RuAu2Cl6 (C2/c) | r2SCAN+rVV10 | Au-5d N(EF) per eV per Au atom: 0.29 | Ru-4d N(EF) per eV per Ru atom: 1.00 | Cl-3p N(EF) per eV per Cl atom: 0.16
Co4SmB (P6/mmm) | DFT (r2SCAN) | Sm-5d N(EF) per eV per Sm atom: 0.31 | Co-3d N(EF) per eV per Co atom: 0.57 | B-2p N(EF) per eV per B atom: 0.22
Hg2Rb4O (C2/m) | DFT (r2SCAN) | Hg-5d N(EF) per eV per Hg atom: 0.002 | O-2p N(EF) per eV per O atom: 0.063
Rh2KSbP (I4mm) | DFT (r2SCAN) | Rh-4d N(EF) per eV per Rh atom: 0.28 | Sb-5s N(EF) per eV per Sb atom: 0.004 | Sb-5p N(EF) per eV per Sb atom: 0.42 | P-3p N(EF) per eV per P atom: 0.24
Rh4YB (P6/mmm) | DFT (r2SCAN) | Y-4d N(EF) per eV per Y atom: 0.35 | Rh-4d N(EF) per eV per Rh atom: 0.99 | B-2p N(EF) per eV per B atom: 0.28
Zn2RhNb (F-43m) | DFT (r2SCAN) | Nb-4d N(EF) per eV per Nb atom: 0.14 | Rh-4d N(EF) per eV per Rh atom: 0.094 | Zn-3d N(EF) per eV per Zn atom: 0.002
Sn4Zn3AgBa2 (P-4m2) | DFT (r2SCAN) | Ba-5d N(EF) per eV per Ba atom: 0.26 | Ag-4d N(EF) per eV per Ag atom: 0.079 | Zn-3d N(EF) per eV per Zn atom: 0.009 | Sn-5s N(EF) per eV per Sn atom: 0.027 | Sn-5p N(EF) per eV per Sn atom: 0.43
Al5Ba5Sb (P-6m2) | DFT (r2SCAN) | Ba-5d N(EF) per eV per Ba atom: 0.25 | Al-3p N(EF) per eV per Al atom: 0.13 | Sb-5s N(EF) per eV per Sb atom: 0.004 | Sb-5p N(EF) per eV per Sb atom: 0.026
MgRhSi3 (Imm2) | DFT (r2SCAN) | Rh-4d N(EF) per eV per Rh atom: 0.26 | Si-3p N(EF) per eV per Si atom: 0.18
La3Au2Zn4 (C2/m) | DFT (r2SCAN) | La-5d N(EF) per eV per La atom: 1.12 | La-4f N(EF) per eV per La atom: 0.16 | Au-5d N(EF) per eV per Au atom: 0.063 | Zn-3d N(EF) per eV per Zn atom: 0.008
CrScB4 (Pbam) | DFT (r2SCAN) | Sc-3d N(EF) per eV per Sc atom: 0.085 | Cr-3d N(EF) per eV per Cr atom: 0.11 | B-2p N(EF) per eV per B atom: 0.012
Ag2PdCa3 (Cmmm) | DFT (r2SCAN) | Ca-3d N(EF) per eV per Ca atom: 0.61 | Pd-4d N(EF) per eV per Pd atom: 0.078 | Ag-4d N(EF) per eV per Ag atom: 0.024
Rh3BaP2 (C2/m) | DFT (r2SCAN) | Ba-5d N(EF) per eV per Ba atom: 0.44 | Rh-4d N(EF) per eV per Rh atom: 0.47 | P-3p N(EF) per eV per P atom: 0.33
PuAg2Cs3Cl9 (P-3m1) | r2SCAN+U | Ag-4d N(EF) per eV per Ag atom: 0.66 | Pu-6d N(EF) per eV per Pu atom: 0.027 | Pu-5f N(EF) per eV per Pu atom: 2.41 | Cl-3p N(EF) per eV per Cl atom: 0.20
Ni2Sc5Te2 (Pnma) | DFT (r2SCAN) | Sc-3d N(EF) per eV per Sc atom: 0.86 | Ni-3d N(EF) per eV per Ni atom: 0.22 | Te-5s N(EF) per eV per Te atom: 0.005 | Te-5p N(EF) per eV per Te atom: 0.048
Zn5MnSc6 (Immm) | DFT (r2SCAN) | Sc-3d N(EF) per eV per Sc atom: 1.17 | Mn-3d N(EF) per eV per Mn atom: 0.94 | Zn-3d N(EF) per eV per Zn atom: 0.020
CuPtCa4 (C2/c) | DFT (r2SCAN) | Ca-3d N(EF) per eV per Ca atom: 0.42 | Pt-5d N(EF) per eV per Pt atom: 0.10 | Cu-3d N(EF) per eV per Cu atom: 0.037
MnCr3Zr2 (C2/m) | DFT (r2SCAN) | Zr-4d N(EF) per eV per Zr atom: 0.70 | Cr-3d N(EF) per eV per Cr atom: 0.50 | Mn-3d N(EF) per eV per Mn atom: 0.53
Mg9Si5 (R-3c) | DFT (r2SCAN) | Si-3p N(EF) per eV per Si atom: 0.044
D019 Ni3Zr | DFT (r2SCAN) | Zr-4d N(EF) per eV per Zr atom: 0.16 | Ni-3d N(EF) per eV per Ni atom: 0.28
Ga2Au4Ag (C2/m) | DFT (r2SCAN) | Ag-4d N(EF) per eV per Ag atom: 0.042 | Au-5d N(EF) per eV per Au atom: 0.075 | Ga-4s N(EF) per eV per Ga atom: 0.079 | Ga-4p N(EF) per eV per Ga atom: 0.31
Be3Ru2 (P4/mbm) | DFT (r2SCAN) | Ru-4d N(EF) per eV per Ru atom: 0.13
Bi2Au (P-3m1) | r2SCAN+rVV10 | Au-5d N(EF) per eV per Au atom: 0.092 | Bi-6s N(EF) per eV per Bi atom: 0.028 | Bi-6p N(EF) per eV per Bi atom: 0.57
In5Al (I4/mcm) | DFT (r2SCAN) | In-5s N(EF) per eV per In atom: 0.13 | In-5p N(EF) per eV per In atom: 0.32 | Al-3p N(EF) per eV per Al atom: 0.23
Ca2AuP (Amm2) | DFT (r2SCAN) | Ca-3d N(EF) per eV per Ca atom: 0.11 | Au-5d N(EF) per eV per Au atom: 0.009 | P-3p N(EF) per eV per P atom: 0.11
Ag3NpF8 (I4/mmm) | r2SCAN+U | Ag-4d N(EF) per eV per Ag atom: 1.61 | Np-6d N(EF) per eV per Np atom: 0.025 | Np-5f N(EF) per eV per Np atom: 1.01 | F-2p N(EF) per eV per F atom: 0.22
YRhSi3 (I4mm) | DFT (r2SCAN) | Y-4d N(EF) per eV per Y atom: 0.28 | Rh-4d N(EF) per eV per Rh atom: 0.25 | Si-3p N(EF) per eV per Si atom: 0.21
PdLaCaSi3 (Fmmm) | DFT (r2SCAN) | Ca-3d N(EF) per eV per Ca atom: 0.15 | La-5d N(EF) per eV per La atom: 0.27 | La-4f N(EF) per eV per La atom: 0.045 | Pd-4d N(EF) per eV per Pd atom: 0.062 | Si-3p N(EF) per eV per Si atom: 0.16
TaTiSi2Sb2 (P4mm) | DFT (r2SCAN) | Ti-3d N(EF) per eV per Ti atom: 0.70 | Ta-5d N(EF) per eV per Ta atom: 0.49 | Si-3p N(EF) per eV per Si atom: 0.079 | Sb-5s N(EF) per eV per Sb atom: 0.008 | Sb-5p N(EF) per eV per Sb atom: 0.13
Ba3Tm2ReO9 (P-3m1) | DFT (r2SCAN) | Ba-5d N(EF) per eV per Ba atom: 0.035 | Tm-5d N(EF) per eV per Tm atom: 0.043 | Re-5d N(EF) per eV per Re atom: 1.06 | O-2p N(EF) per eV per O atom: 0.073
Pt4RuW5 (P4/mmm) | DFT (r2SCAN) | W-5d N(EF) per eV per W atom: 0.61 | Ru-4d N(EF) per eV per Ru atom: 0.51 | Pt-5d N(EF) per eV per Pt atom: 0.43
TaPbSe2 (P-6m2) | DFT (r2SCAN) | Pb-6s N(EF) per eV per Pb atom: 0.056 | Pb-6p N(EF) per eV per Pb atom: 0.32 | Ta-5d N(EF) per eV per Ta atom: 1.07 | Se-4p N(EF) per eV per Se atom: 0.12